Na4Mn2Si3O10 (C2/c, no. 15) was studied in r2SCAN+U (remark: the magnetic order is undecided), where its largest atomic moment equals 4.19 μB, its magnetisation equals 0.48 T and its lead of parallel spins over the best other order equals -1 meV per magnetic atom.

Within r2SCAN, a (001)-oriented surface of Mn7ZnN2 (P4/mmm, no. 123) (remark: on the MnZn side of (001), next to Mn) is found to have a barrier to splitting gaseous H2 in r2SCAN of 0.199 eV and a transition-state energy for splitting H2 in r2SCAN of 0.20 eV.

MgCdGe2P4 (I-4, no. 82) was studied in HSE06 with spin-orbit coupling where it matters, averaged at 300 K, over all directions, where its mean hole mass in HSE06 equals 0.49 mₑ.

Within r2SCAN, a neutral Fe vacancy in Fe3Pd5 (Cmmm) is found to have a change of the net moment by a vacancy of -3.08 μB.

A (11-1)-oriented surface of NaSi (C2/c, no. 15) was studied in r2SCAN, where its surface energy equals 0.32 J/m².

Ta5Rh (C2/m, no. 12) was studied in r2SCAN, where its magnetic moment equals 0.00 μB per atom.

Within r2SCAN+rVV10, a (102)-oriented surface of Nb5Ge3 (I4/mcm, no. 140) is found to have a work function of 4.22 eV.

Within RPBE, a (001)-oriented surface of Cd2PbAs4 (Pnma, no. 62) (remark: on (001), C nearest to Cd, O to As and Cd) is found to have an energy of CO2's fragments side by side in RPBE of 1.75 eV.

Within r2SCAN, Mg2Sc3TiS8 (R-3m, no. 166) is found to have a volume of 21.2 Å³ per atom.

Within a fit to the RPA's screening (on r2SCAN's bands), BaHfN2 (P4/nmm) is found to have an inverse range of the screening of 1.36 Å⁻¹.

Within r2SCAN+rVV10, Bi2OSe2 (P4/nmm, no. 129) is found to have a shear modulus of 25 GPa and a Young's modulus of 66 GPa.

Within r2SCAN, Lu4Zr3O12 (P-1) is found to have a mean surface energy of the equilibrium shape of 1.109 J/m², a share of the equilibrium shape on its main form of face of 27 %, a flatness of the equilibrium shape of 1.1, an elongation of the equilibrium shape of 1.07, a sphericity of the equilibrium shape of 0.86 and a formation energy of a 5 nm particle of -3.697 eV per atom.

Within r2SCAN, the (11-1) surface of LiMgAlSe3 (Cc) is found to have a surface energy of 0.56 J/m².

Within r2SCAN, SrGaP (P4/nmm, no. 129) is found to have a density of 3.83 g/cm³, an energy above competing phases of 150 meV/atom, a cohesive energy of 3.48 eV/atom and a states at Fermi level of 0.16 per eV per atom.

TaRuSi (Ima2) was studied in r2SCAN, where its volume equals 14.5 Å³ per atom.

Er2CoGa3 (P6_3/mmc, no. 194) was studied in r2SCAN, where its bulk modulus equals 89 GPa.

Within r2SCAN, TiNb6Mo3 (P2_1/m, no. 11) is found to have a formation energy of -0.07 eV per atom.

Within r2SCAN, a (10-10)-oriented surface of V2AlN (P6_3/mmc, no. 194) (remark: on (10−10), O next to V, H to Al and V) is found to have an energy of H2O's fragments side by side in r2SCAN of -1.18 eV.

Within r2SCAN+D4, a (001)-oriented surface of ZrTe (P4/nmm, no. 129) is found to have a surface energy of 0.20 J/m².

Within r2SCAN, Zn2GeSiN4 (Pmn2_1, no. 31) is found to have a shear modulus of 111 GPa and a Young's modulus of 282 GPa.

Within r2SCAN+rVV10, a (101)-oriented surface of BaHo2Te4 (Pnma, no. 62) is found to have a surface energy of 0.72 J/m².

Within r2SCAN, Nb8Al16C20F (R-3m, no. 166) (treated as non-magnetic) is found to have a formation energy of -0.30 eV per atom.

Within r2SCAN, SbAsSe3 (P2_1/c, no. 14) is found to have a volume of 29.8 Å³ per atom.

powellite (CaMoO4) was studied in the study of doping limits (r2SCAN, against HSE06's band edges), where its n-type doping limit below the conduction-band bottom equals -0.37 eV and its p-type doping limit above the valence-band top equals 1.24 eV.